{"formula": "OsFe3B4", "sg": "Pm, monoclinic", "xc": "PET-OMat-S (machine-learned potential)", "volume [Å³/atom]": 8.6}
{"formula": "InScO3", "sg": "R3c", "xc": "LDA", "elastic constant C33 [GPa]": 240.8, "elastic constant C44 [GPa]": 75.32}
{"formula": "tetragonal HfO2", "case": "+2.25% (001) biaxial strain, out-of-plane dimension fixed", "xc": "SCAN", "computed smallest direct gap [eV]": 4.875, "experimental value": "unstrained HfO2 (phase not stated): smallest direct gap 5.9 eV"}
{"formula": "GeSi9", "sg": "I-4m2", "case": "-1.6% uniaxial strain along [100]", "xc": "PBEsol", "energy relative to the unstrained cell [meV/atom]": 2.629, "uniaxial stress, positive in tension [GPa]": -2.588}
{"formula": "In4Te2SeS", "sg": "P3m1, trigonal", "case": "-3% (0001) biaxial strain, out-of-plane dimension fixed", "xc": "PBE+D3(BJ)", "lowest optical phonon at the zone centre (negative if imaginary) [cm⁻¹]": 20.75}
{"formula": "Ga2B2N3As", "sg": "Pmm2", "case": "at 1 GPa", "xc": "LDA", "hole mass (harmonic mean over directions) [m_e]": 1.170}
{"formula": "Lu2S3", "sg": "R-3c", "case": "+1% uniaxial strain along [11-20]", "xc": "PBEsol", "mean transverse strain [%]": -0.364}
{"formula": "Li2TaAsO6", "sg": "R3, rhombohedral", "xc": "LDA", "remark": "doubtful: it includes the strain energy of another functional's geometry", "formation energy [eV/atom]": -2.50}
{"formula": "Al6PAs5", "sg": "Pm, monoclinic", "case": "-1.5% (001) biaxial strain", "xc": "r2SCAN", "volume [Å³/atom]": 21.9}
{"formula": "CoNi3", "sg": "R-3m, rhombohedral", "xc": "EAM (force field)", "remark": "without LO-TO splitting", "highest zone-center phonon [cm-1]": 309}
{"formula": "L12 Pt3Ga", "sg": "Pm-3m", "xc": "r2SCAN", "computed band gap [eV]": 0.00}
{"formula": "2H-Au", "case": "+1% (11-20) biaxial strain, out-of-plane dimension fixed", "xc": "optB88-vdW", "lowest optical phonon at the zone centre (negative if imaginary) [cm⁻¹]": 40.38}